Relaxed structures from a DFT study of interstitial H near the interface of SiO2 on Si0.75Ge0.25(110) strained to Si

They can include metastable forms and reference structures, such as a clean host or a free molecule. Learned potentials proposed many of the starting structures, and made any amorphous part.

A periodic cell (Ge24H7O73Si128, charge +1), relaxed in HSE06:
232
Lattice="10.8886 0 0 0 11.5491 0 -0.1192 0.8476 31.2664" pbc="T T T"
Si 1.501 0.326 0.643
Si 1.512 4.1 0.553
Si 7.968 6.083 0.643
Si 7.937 2.171 0.654
Si 2.863 6.045 0.679
Si 1.465 7.906 0.664
Si 2.729 9.885 0.726
Si 2.903 2.208 0.788
Si 8.068 9.943 0.811
Si 6.633 0.226 0.867
Si 6.686 4.141 0.852
Si 6.714 8.038 0.856
Si 0.003 0.307 2.517
Si 9.498 2.207 2.471
Si 0.019 4.125 2.461
Si 9.496 6.025 2.473
Ge 0.014 7.952 2.58
Si 9.542 9.929 2.62
Si 4.026 6.05 2.716
Si 3.99 9.909 2.71
Si 5.346 0.252 2.793
Si 4.05 2.185 2.799
Ge 5.403 4.128 2.824
Ge 5.392 7.996 2.804
Si 1.234 0.271 4.549
Si 8.159 2.195 4.472
Si 1.283 4.163 4.491
Si 8.201 6.044 4.498
Si 6.785 0.291 4.621
Ge 2.608 2.2 4.65
Si 2.666 6.048 4.605
Si 1.299 7.943 4.617
Ge 2.641 9.903 4.647
Ge 8.184 9.905 4.601
Si 6.86 4.131 4.669
Si 6.826 7.944 4.678
Si 10.846 0.241 6.511
Ge 9.464 2.167 6.485
Ge -0.024 4.15 6.495
Si 4.081 6.041 6.502
Si 9.496 6.089 6.465
Si 5.457 0.256 6.56
Ge 4.076 2.206 6.591
Si 5.468 4.143 6.557
Si 5.431 7.97 6.572
Si 10.86 7.979 6.552
Si 4.083 9.897 6.567
Si 9.51 9.886 6.579
Ge 8.118 6.06 8.418
Ge 1.343 0.263 8.468
Si 6.79 0.262 8.485
Si 2.698 2.217 8.529
Si 8.121 2.186 8.472
Si 1.332 4.102 8.479
Si 6.772 4.097 8.491
Ge 2.713 6.046 8.469
Si 1.336 7.994 8.474
Si 6.743 8.004 8.524
Si 2.737 9.869 8.5
Si 8.141 9.893 8.493
Si 9.486 2.181 10.397
Si -0.016 4.078 10.406
Si 4.073 6.081 10.425
Ge 9.544 6.058 10.388
Si 0.016 8.017 10.425
Si 9.51 9.893 10.406
Si -0.041 11.813 10.431
Ge 5.4 11.809 10.435
Si 4.006 2.196 10.46
Ge 5.411 4.118 10.453
Si 5.424 7.982 10.476
Si 4.031 9.855 10.467
Si 8.128 2.185 12.325
Si 1.313 4.093 12.347
Ge 2.668 6.058 12.345
Si 1.339 11.797 12.348
Si 2.671 2.18 12.385
Si 6.78 4.087 12.403
Ge 8.132 6.046 12.372
Si 1.303 8.016 12.4
Si 6.738 7.982 12.43
Si 2.702 9.893 12.412
Ge 8.157 9.888 12.377
Si 6.774 11.826 12.388
Si 4.054 2.162 14.284
Ge 9.522 2.212 14.261
Si 5.417 4.063 14.311
Si 0.006 4.151 14.296
Ge 4.089 6.056 14.328
Si 9.527 6.059 14.295
Si -0.028 7.971 14.348
Ge 0.008 11.766 14.336
Si 5.413 11.816 14.299
Si 5.421 8.022 14.389
Si 9.479 9.849 14.367
Si 4.03 9.908 14.378
Si 2.779 2.156 16.238
Si 1.454 4.079 16.153
Si 6.725 4.099 16.249
Ge 8.067 6.059 16.18
Si 6.741 11.807 16.231
Ge 8.165 2.191 16.274
Si 2.731 6.018 16.276
Si 8.073 9.898 16.252
Si 1.374 11.829 16.301
Ge 1.302 7.956 16.36
Si 6.676 8.018 16.39
Si 2.717 9.899 16.368
Si 9.525 5.93 18.017
Si 9.73 2.269 18.105
Si 0.194 4.194 18.081
Si 4.097 2.162 18.189
Si 5.425 4.084 18.203
Si 4.037 5.98 18.22
Si 9.411 9.955 18.154
Si 0.011 11.757 18.228
Si 5.432 11.783 18.17
Si 10.666 7.962 18.259
Si 5.288 7.943 18.378
Si 3.991 9.963 18.377
O 8.628 5.425 19.331
H 3.187 2.159 19.371
O 8.687 2.643 19.545
O 1.019 4.334 19.508
O 6.45 11.751 19.473
O 6.409 4.003 19.557
O 3.098 5.955 19.565
O 8.563 10.16 19.561
O 0.856 11.583 19.621
O 6.116 7.707 19.805
O 3.128 10.287 19.754
Si 7.931 4.162 19.988
H 8.499 1.923 20.195
Si 1.905 5.331 20.443
Si 7.423 10.891 20.424
Si 0.285 7.928 20.541
Si 1.78 10.656 20.586
O 1.015 6.551 21.009
O 1.086 9.26 20.991
H 9.855 7.967 21.197
Si 6.132 8.231 21.332
O 6.677 9.761 21.287
O 8.057 12.05 21.402
O 8.252 4.117 21.526
O 2.497 4.509 21.682
O 1.959 11.484 21.946
O 4.659 8.263 22.006
O 7.021 7.258 22.288
O 3.111 2.11 22.581
O 4.956 3.995 22.583
Si 3.361 3.695 22.75
Si 7.717 0.879 22.97
O 6.627 2.052 23.016
Si 8.725 4.621 22.988
O 9.187 6.173 23.002
Si 2.097 0.993 23.16
O 9.967 3.729 23.453
Si 8.124 7.304 23.497
O 0.727 1.717 23.633
Si 6.078 3.441 23.624
Si 4.474 8.371 23.616
O 9.072 1.283 23.706
O 8.456 8.89 23.659
O 7.062 11.163 23.67
O 7.361 4.407 23.84
O 3.247 9.326 23.984
Si 10.227 2.3 24.18
O 4.13 6.9 24.213
O 5.864 8.947 24.235
O 2.939 4.06 24.274
Si 7.263 9.748 24.388
O 2.697 11.798 24.464
O 0.816 10.088 24.82
H 0.387 9.242 24.939
Si 2.41 10.288 24.983
O 5.338 3.28 25.055
O 7.861 6.872 25.05
Si 3.892 3.816 25.572
Si 3.621 6.724 25.749
O 10.098 2.534 25.778
O 2.02 6.98 25.862
O 7.622 10.025 25.929
O 10.311 7.158 26.139
O 9.078 4.89 26.323
O 4.016 5.257 26.298
Si 8.83 6.487 26.299
H 6.646 0.765 26.487
O 3.256 2.706 26.531
O 2.89 10.038 26.51
O 4.391 7.865 26.575
Si 0.826 7.05 26.949
Si 9.468 3.453 26.96
Si 6.779 10.944 26.984
O 5.338 10.283 27.167
Si 4.099 9.289 27.286
O 8.143 2.819 27.644
O 8.148 7.044 27.644
O 1.394 1.319 27.819
O 0.909 5.781 27.911
O 1.013 8.329 27.899
Si 2.664 2.297 27.966
O 10.502 3.611 28.191
O 7.505 10.921 28.421
O 9.888 12.049 28.572
O 2.19 3.645 28.727
O 9.694 9.453 28.723
O 3.768 1.511 28.846
Si 0.811 4.477 28.834
O 3.886 8.901 28.841
O 7.395 4.967 28.934
Si 7.468 3.372 29.013
Si 7.435 6.562 29.008
Si 0.559 12.136 28.987
O 5.948 2.859 29.1
O 5.93 7.154 29.089
Si 0.364 9.202 29.076
O 1.126 10.628 29.147
Si 8.944 10.838 29.1
Si 4.815 2.084 29.935
Si 4.777 7.998 29.856
O 8.321 2.935 30.33
O 8.32 6.991 30.306
O 0.68 1.337 30.416
O 0.559 4.866 30.38
O 0.486 8.53 30.535
O 3.782 7 30.654
O 8.838 10.919 30.701
O 5.525 0.924 30.802
O 3.999 3.06 30.93
O 5.523 9.003 30.873
H 3.563 10.751 30.861
H 5.591 5.032 31.003

A periodic cell (Ge24H7O73Si128, net moment 1 μB), relaxed in HSE06:
232
Lattice="10.8886 0 0 0 11.5491 0 -0.1192 0.8476 31.2664" pbc="T T T"
Si 1.497 0.317 0.639
Si 1.511 4.089 0.552
Si 7.962 6.074 0.627
Si 7.931 2.164 0.652
Si 2.861 6.037 0.678
Si 1.464 7.897 0.667
Si 2.726 9.877 0.73
Si 2.902 2.198 0.789
Si 6.678 4.134 0.849
Si 6.708 8.031 0.845
Si 8.065 9.934 0.808
Si 6.63 0.218 0.872
Si -0.004 0.301 2.514
Si 9.49 2.201 2.47
Si 0.013 4.119 2.459
Si 9.485 6.018 2.466
Ge 0.006 7.945 2.579
Si 9.534 9.922 2.621
Si 4.019 6.043 2.717
Si 3.985 9.902 2.713
Si 5.342 0.245 2.798
Si 4.044 2.178 2.802
Ge 5.399 4.122 2.825
Ge 5.389 7.989 2.799
Si 1.224 0.266 4.549
Si 8.151 2.191 4.473
Si 1.274 4.159 4.493
Si 8.193 6.039 4.496
Si 6.776 0.287 4.629
Si 2.658 6.043 4.608
Si 1.288 7.938 4.62
Ge 2.633 9.898 4.649
Ge 8.175 9.9 4.603
Ge 2.6 2.196 4.652
Si 6.85 4.127 4.673
Si 6.816 7.939 4.678
Si 10.836 0.239 6.513
Ge 9.453 2.165 6.487
Ge 10.855 4.148 6.499
Si 4.067 6.039 6.511
Si 9.484 6.086 6.467
Si 5.445 0.253 6.567
Ge 4.062 2.204 6.598
Si 5.457 4.142 6.563
Si 5.42 7.967 6.574
Si 10.85 7.976 6.556
Si 4.07 9.894 6.574
Si 9.499 9.884 6.584
Ge 8.105 6.059 8.423
Ge 1.327 0.263 8.475
Si 6.775 0.261 8.495
Si 2.684 2.218 8.538
Si 8.107 2.186 8.472
Si 1.317 4.102 8.488
Si 6.757 4.098 8.5
Ge 2.7 6.046 8.482
Si 1.32 7.994 8.483
Si 6.73 8.003 8.528
Si 2.722 9.869 8.508
Si 8.128 9.893 8.497
Si 9.465 2.184 10.398
Si -0.033 4.08 10.415
Si 4.056 6.083 10.444
Ge 9.523 6.058 10.4
Si -0.005 8.018 10.434
Si 9.49 9.897 10.415
Ge 5.385 11.81 10.448
Si 10.831 11.817 10.438
Si 3.993 2.199 10.47
Ge 5.398 4.122 10.467
Si 5.409 7.983 10.481
Si 4.014 9.856 10.477
Si 8.105 2.191 12.328
Si 2.66 2.184 12.395
Si 1.298 4.094 12.355
Si 6.757 4.094 12.427
Ge 2.649 6.064 12.369
Ge 8.111 6.052 12.386
Si 1.278 8.018 12.41
Si 6.713 7.986 12.44
Si 2.682 9.891 12.421
Ge 8.134 9.894 12.387
Si 1.327 11.803 12.352
Si 6.75 11.833 12.409
Si 4.029 2.173 14.308
Ge 9.502 2.218 14.265
Si 5.39 4.079 14.339
Si -0.01 4.153 14.299
Si 9.515 6.06 14.302
Ge 0 11.78 14.338
Si 5.371 11.814 14.314
Ge 4.051 6.065 14.372
Si -0.051 7.98 14.36
Si 5.4 8.025 14.405
Si 3.995 9.905 14.398
Si 9.47 9.868 14.366
Ge 8.072 2.185 16.211
Si 1.395 4.086 16.18
Ge 8.092 6.039 16.206
Si 8.07 9.914 16.247
Si 6.699 11.795 16.247
Si 2.744 2.173 16.258
Si 6.69 4.114 16.285
Si 2.675 6.027 16.323
Si 1.329 11.852 16.321
Ge 1.269 7.976 16.38
Si 6.717 8.013 16.367
Si 2.68 9.924 16.391
Si 9.508 5.93 18.092
Si 4.076 2.181 18.208
Si 0.252 4.223 18.184
Si 4.039 6.045 18.236
Si 9.382 9.988 18.166
Si 5.417 11.802 18.212
Si 5.379 4.124 18.252
Si 5.332 7.965 18.327
Si 10.635 7.987 18.276
Si -0.024 11.802 18.256
Si 4.008 9.957 18.375
Si 10.062 2.345 19.049
O 8.469 2.811 19.129
H 3.156 2.152 19.381
O 1.327 4.538 19.397
O 8.514 5.537 19.351
O 8.492 10.132 19.546
O 0.985 11.472 19.516
O 6.387 11.733 19.54
O 6.303 4.135 19.628
O 3.274 6.19 19.692
O 6.115 7.706 19.772
O 3.208 10.179 19.809
Si 7.892 4.137 19.882
H 10.55 2.259 20.456
Si 2.054 5.484 20.473
Si 7.392 10.871 20.458
Si 0.284 7.955 20.556
Si 1.84 10.615 20.574
O 1.052 6.607 21.043
O 1.088 9.271 21.04
H 9.855 7.977 21.215
Si 6.12 8.188 21.309
O 6.644 9.719 21.307
O 8.335 4.035 21.416
O 8.06 11.912 21.498
O 2.57 4.607 21.711
O 1.996 11.49 21.911
O 4.651 8.194 22.001
O 7.011 7.207 22.261
O 3.066 2.144 22.555
O 4.977 3.958 22.587
Si 3.379 3.713 22.751
Si 8.751 4.555 22.875
O 9.192 6.119 22.94
Si 7.705 0.809 23.012
Si 2.098 0.989 23.132
O 6.597 1.971 23.054
O 9.984 3.688 23.424
Si 8.127 7.236 23.45
O 0.714 1.658 23.639
Si 6.103 3.395 23.611
Si 4.477 8.321 23.604
O 8.456 8.824 23.645
O 9.043 1.255 23.765
O 7.397 4.351 23.754
O 7.056 11.116 23.774
O 3.263 9.297 23.973
Si 10.219 2.27 24.169
O 4.112 6.861 24.219
O 5.866 8.874 24.239
O 2.97 4.05 24.288
Si 7.27 9.666 24.401
O 2.728 11.791 24.428
H 0.435 9.214 24.787
O 0.839 10.08 24.8
O 7.868 6.804 25.012
Si 2.434 10.284 24.95
O 5.383 3.297 25.067
Si 3.929 3.806 25.577
O 10.121 2.525 25.774
Si 3.614 6.699 25.754
O 2.011 6.948 25.866
O 7.628 9.888 25.959
O 10.3 7.136 26.137
O 9.079 4.864 26.339
O 4.021 5.242 26.324
Si 8.821 6.456 26.276
H 6.72 12.233 26.438
O 3.297 2.687 26.536
O 2.902 10.043 26.488
O 4.376 7.85 26.576
Si 0.814 7.032 26.944
Si 9.476 3.426 26.955
Si 6.808 10.873 26.968
O 5.345 10.266 27.171
Si 4.096 9.282 27.272
O 8.149 2.794 27.646
O 8.124 7.02 27.618
O 1.402 1.308 27.811
O 0.89 5.77 27.919
O 1.015 8.312 27.892
Si 2.674 2.285 27.957
O 10.504 3.582 28.196
O 7.513 10.886 28.419
O 9.894 12.03 28.569
O 2.194 3.635 28.715
O 9.701 9.434 28.733
Si 0.808 4.458 28.829
O 3.878 8.897 28.832
O 3.761 1.495 28.858
O 7.381 4.949 28.931
Si 7.469 3.354 29.007
Si 7.423 6.546 28.988
Si 0.567 12.122 28.977
O 5.95 2.837 29.102
O 5.919 7.141 29.083
Si 0.374 9.187 29.07
O 1.135 10.614 29.14
Si 8.95 10.82 29.099
Si 4.769 7.993 29.845
Si 4.813 2.07 29.937
O 8.318 2.927 30.331
O 8.309 6.978 30.288
O 0.685 1.323 30.408
O 0.562 4.843 30.379
O 0.497 8.519 30.532
O 3.775 6.998 30.651
O 8.84 10.914 30.701
O 5.518 0.911 30.81
O 4 3.051 30.932
O 5.519 8.996 30.862
H 3.558 10.74 30.864
H 5.58 5.023 31.003

A periodic cell (Ge24H7O73Si128, charge -1), relaxed in HSE06:
232
Lattice="10.8886 0 0 0 11.5491 0 -0.1192 0.8476 31.2664" pbc="T T T"
Si 1.51 4.096 0.544
Si 1.5 0.324 0.639
Si 7.936 2.169 0.644
Si 7.964 6.08 0.631
Si 2.862 6.043 0.677
Si 1.464 7.904 0.665
Si 2.728 9.883 0.728
Si 2.905 2.207 0.782
Si 6.682 4.138 0.847
Si 6.708 8.037 0.846
Si 8.067 9.94 0.808
Si 6.631 0.224 0.863
Si 0.001 0.307 2.512
Si 9.494 2.206 2.462
Si 0.017 4.124 2.454
Si 9.489 6.024 2.466
Ge 0.01 7.951 2.578
Si 9.536 9.928 2.619
Si 4.022 6.048 2.714
Si 3.988 9.908 2.711
Si 5.346 0.251 2.791
Si 4.046 2.184 2.796
Ge 5.403 4.127 2.822
Ge 5.391 7.994 2.799
Si 1.23 0.271 4.547
Si 8.156 2.195 4.466
Si 1.278 4.163 4.489
Si 8.198 6.044 4.497
Si 6.78 0.292 4.623
Si 2.664 6.047 4.607
Si 1.293 7.942 4.619
Ge 2.639 9.903 4.649
Ge 8.18 9.905 4.604
Ge 2.607 2.201 4.65
Si 6.855 4.131 4.671
Si 6.821 7.944 4.677
Si 10.843 0.243 6.511
Ge 9.457 2.168 6.48
Ge 10.862 4.151 6.495
Si 4.073 6.042 6.51
Si 9.489 6.089 6.468
Si 5.453 0.256 6.566
Ge 4.07 2.208 6.597
Si 5.465 4.146 6.564
Si 5.428 7.97 6.575
Si 10.855 7.979 6.556
Si 4.077 9.897 6.574
Si 9.505 9.888 6.584
Ge 8.116 6.061 8.428
Ge 1.334 0.264 8.473
Si 6.783 0.262 8.494
Si 2.691 2.22 8.536
Si 8.116 2.187 8.466
Si 1.324 4.105 8.484
Si 6.765 4.1 8.502
Ge 2.708 6.05 8.482
Si 1.325 7.996 8.484
Si 6.739 8.005 8.529
Si 2.73 9.87 8.508
Si 8.138 9.896 8.5
Si 9.473 2.184 10.39
Si -0.023 4.079 10.411
Si 4.064 6.085 10.443
Ge 9.532 6.059 10.41
Si 0.008 8.019 10.44
Si 9.499 9.897 10.42
Ge 5.394 11.81 10.448
Si 10.841 11.818 10.437
Si 4.002 2.2 10.466
Ge 5.406 4.125 10.469
Si 5.419 7.984 10.482
Si 4.023 9.857 10.477
Si 8.122 2.19 12.317
Si 2.671 2.185 12.391
Si 1.308 4.093 12.351
Si 6.766 4.086 12.427
Ge 8.118 6.048 12.397
Ge 2.669 6.058 12.376
Si 1.299 8.018 12.416
Si 6.723 7.987 12.443
Si 2.697 9.897 12.427
Ge 8.142 9.898 12.394
Si 1.337 11.804 12.351
Si 6.758 11.839 12.408
Si 4.049 2.172 14.299
Ge 9.439 2.217 14.287
Si -0.022 4.121 14.275
Si 9.532 6.05 14.31
Ge -0.01 11.811 14.319
Si 5.41 11.825 14.339
Si 5.435 4.06 14.368
Ge 4.082 6.044 14.377
Si -0.048 7.982 14.355
Si 5.405 8.024 14.407
Si 4.02 9.922 14.403
Si 9.485 9.877 14.371
Si 2.753 2.174 16.244
Si 1.388 4.074 16.156
Ge 8.082 6.01 16.2
Si 8.063 9.939 16.24
Si 6.798 11.902 16.23
Si 6.799 3.994 16.272
Si 2.668 6.019 16.303
Si 1.32 11.866 16.308
Ge 1.28 7.981 16.37
Si 6.739 8.012 16.357
Si 2.68 9.939 16.384
Ge 8.385 2.168 16.478
Si 9.517 5.917 18.076
Si 9.395 10 18.15
Si 4.102 2.185 18.185
Si 5.422 4.122 18.193
Si 0.232 4.188 18.155
Si 4.058 6.029 18.192
Si 5.459 11.814 18.161
Si 5.335 7.964 18.304
Si 10.635 7.986 18.261
Si 4.039 9.976 18.349
Si -0.014 11.815 18.262
Si 10.01 2.328 18.999
O 8.438 2.79 19.287
H 3.184 2.157 19.361
O 1.313 4.507 19.371
O 8.545 5.53 19.358
O 8.504 10.133 19.539
O 1.008 11.428 19.502
O 6.391 11.732 19.526
O 6.289 4.188 19.61
O 3.295 6.138 19.657
O 6.112 7.708 19.764
O 3.269 10.207 19.807
Si 7.87 4.166 19.913
H 10.557 2.279 20.401
Si 2.063 5.448 20.43
Si 7.399 10.876 20.438
Si 0.328 7.946 20.531
Si 1.882 10.604 20.558
O 1.079 6.584 21.012
O 1.169 9.237 21.031
H 9.914 7.986 21.225
Si 6.127 8.198 21.292
O 6.655 9.725 21.301
O 8.228 4.138 21.473
O 8.059 11.912 21.494
O 2.58 4.58 21.681
O 2.007 11.484 21.906
O 4.66 8.203 21.996
O 7.017 7.227 22.266
O 3.099 2.135 22.565
O 4.992 3.976 22.602
Si 3.393 3.712 22.735
Si 8.73 4.589 22.913
Si 7.713 0.822 22.998
O 9.198 6.146 23
Si 2.106 0.99 23.118
O 6.621 1.998 23.057
O 9.973 3.698 23.404
Si 8.122 7.268 23.462
O 0.727 1.677 23.625
Si 6.114 3.41 23.628
Si 4.482 8.332 23.594
O 8.453 8.856 23.652
O 9.058 1.251 23.756
O 7.403 4.363 23.837
O 7.047 11.146 23.78
O 3.257 9.296 23.967
Si 10.225 2.282 24.146
O 4.123 6.872 24.216
O 5.859 8.9 24.244
O 2.967 4.061 24.269
Si 7.262 9.695 24.399
O 2.717 11.792 24.429
H 0.462 9.197 24.633
O 0.836 10.058 24.818
Si 2.431 10.283 24.943
O 7.848 6.85 25.03
O 5.369 3.288 25.073
Si 3.915 3.811 25.562
Si 3.613 6.707 25.745
O 10.122 2.548 25.755
O 2.011 6.964 25.853
O 7.622 9.914 25.96
O 10.297 7.153 26.136
O 9.074 4.888 26.333
O 4.01 5.246 26.314
Si 8.815 6.48 26.275
O 3.272 2.699 26.523
O 2.907 10.05 26.482
H 6.698 12.252 26.456
O 4.373 7.851 26.58
Si 9.477 3.446 26.936
Si 0.814 7.049 26.932
Si 6.801 10.888 26.973
O 5.344 10.268 27.184
Si 4.093 9.285 27.271
O 8.153 2.809 27.633
O 8.131 7.037 27.627
O 1.397 1.317 27.812
Si 2.668 2.297 27.949
O 0.898 5.785 27.907
O 1.019 8.323 27.889
O 10.505 3.601 28.18
O 7.512 10.897 28.423
O 9.892 12.038 28.569
O 2.191 3.646 28.711
O 9.703 9.443 28.728
O 3.764 1.51 28.844
Si 0.808 4.474 28.818
O 3.874 8.901 28.833
O 7.384 4.96 28.926
Si 7.473 3.365 28.996
Si 7.426 6.556 28.99
Si 0.564 12.131 28.978
O 5.954 2.846 29.09
O 5.92 7.149 29.083
Si 0.376 9.195 29.066
O 1.134 10.624 29.138
Si 8.95 10.826 29.098
Si 4.769 8 29.844
Si 4.815 2.08 29.927
O 8.321 2.934 30.32
O 8.311 6.984 30.291
O 0.683 1.33 30.408
O 0.561 4.857 30.369
O 0.499 8.527 30.527
O 3.777 7.003 30.649
O 8.844 10.916 30.7
O 5.521 0.92 30.797
O 4.001 3.059 30.921
O 5.52 9.003 30.859
H 3.557 10.748 30.858
H 5.588 5.029 30.997
